First-principles data

According to r²SCAN, the (102) face of Ca3 Si4 Sr5 (Pm) (remark: may be polar) has a γ_surf of 0.76 J/m^2. At the PBEsol level, the (10-10) surface of Ta3AsTe3 (P63/m) shows a γ_surf of 0.88 J/m^2. At the PBEsol level, the (101) face of La2 Sb1 Sn1 (Cmcm) shows a γ_surf of 0.70 J/m^2. According to r²SCAN, the (010) face of Ca16 O32 Ru1 Si7 (P1) has a γ_surf of 1.00 J/m^2. At the r²SCAN level, the (103) face of anti-ThCr2Si2-type La2BiO2 shows a γ_surf of 0.72 J/m^2. According to r2SCAN+rVV10, the (10-13) face of trigonal GST147 has a γ_surf of 0.38 J/m^2. According to r²SCAN, the (110) face of Ni1 O5 Ti2 (Cmcm) has a γ_surf of 0.78 J/m^2. According to r²SCAN, the (001) face of Li2 O1 Sb2 Ti2 (I4/mmm) has a γ_surf of 0.29 J/m^2.